Simulation summary

Formula  Symmetry  Case  Theory  Result
KNi4F12  R3  -  r²SCAN+U  density 3.37 g/cm³; energy above competing phases 6 meV/atom
TiNiGa  P-62m  spin-restricted  DFT-r2SCAN  density 7.16 g/cm³; cohesive energy 4.64 eV/atom; states at Fermi level 0.56 per eV per atom
EuMo2Si2B4  Immm  -  DFT-PBE  volume 12.5 Å³/atom
BaNdMo2O6  P4/mmm  spin-restricted  DFT-PBE  shear modulus 54 GPa; Young's modulus 149 GPa